First-principles data

When AuIr5Y6 [Immm] is calculated with r2SCAN, the average Y Bader charge is 1.70 e, the average Ir Bader charge is -1.77 e and the average Au Bader charge is -1.33 e. When Zr6IrGe2 [P-62m] is calculated with r2SCAN, the average Zr Bader charge is 1.10 e, the average Ir Bader charge is -2.71 e and the average Ge Bader charge is -1.94 e. When V2OF5 [P1] is calculated with r2SCAN+U, the average V Bader charge is 2.24 e, the average O Bader charge is -0.90 e and the average F Bader charge is -0.71 e. We ran r2SCAN+rVV10 on C34H30N4S2 [P-1] and found that its average C Bader charge is 0.11 e, its average H Bader charge is 0.02 e, its average N Bader charge is -1.23 e and its average S Bader charge is 0.38 e. We ran r2SCAN on rhombohedral Ni3S2 and found that its average Ni Bader charge is 0.43 e and its average S Bader charge is -0.64 e. We ran r2SCAN+rVV10 on Br9Nb3Rb2 [C2/m] and found that its average Rb Bader charge is 0.85 e, its average Nb Bader charge is 1.24 e and its average Br Bader charge is -0.60 e. When C20H18N4NiO6 [P-1] is calculated with r2SCAN+rVV10, the average N Bader charge is -0.83 e, the average H Bader charge is 0.25 e, the average Ni Bader charge is 1.37 e, the average C Bader charge is 0.25 e and the average O Bader charge is -1.25 e. We ran r2SCAN on Bi2LaLi3S6 [C2/m] and found that its average Li Bader charge is 0.91 e, its average La Bader charge is 1.91 e, its average Bi Bader charge is 1.36 e and its average S Bader charge is -1.23 e. When AuIrSe2 [R-3m] is calculated with r2SCAN, the average Au Bader charge is 0.03 e, the average Ir Bader charge is 0.29 e and the average Se Bader charge is -0.16 e. When CuIrRh [P6_3mc] is calculated with r2SCAN, the average Rh Bader charge is -0.04 e, the average Ir Bader charge is -0.18 e and the average Cu Bader charge is 0.22 e. We ran r2SCAN on Sr2HfO4 [P42/ncm] and found that its average Sr Bader charge is 1.59 e, its average Hf Bader charge is 2.66 e and its average O Bader charge is -1.46 e. When α1-Cr2P2O7 [C2/c] is calculated with r2SCAN+U, the average Cr Bader charge is 1.56 e, the average P Bader charge is 3.89 e and the average O Bader charge is -1.56 e. We ran r2SCAN on Cs3H7Mg2 [I4/mmm] and found that its average Cs Bader charge is 0.74 e, its average Mg Bader charge is 1.65 e and its average H Bader charge is -0.79 e. When CoV3Zr2 [R-3m] is calculated with r2SCAN, the average Zr Bader charge is 1.17 e, the average V Bader charge is -0.17 e and the average Co Bader charge is -1.81 e. We ran r2SCAN+rVV10 on GeK2S2Te [C2/m] and found that its average K Bader charge is 0.82 e, its average Ge Bader charge is 1.13 e, its average Te Bader charge is -0.74 e and its average S Bader charge is -1.02 e. We ran r2SCAN+rVV10 on CsKSnS3 [C2/m] and found that its average Cs Bader charge is 0.82 e, its average K Bader charge is 0.84 e, its average Sn Bader charge is 1.55 e and its average S Bader charge is -1.07 e.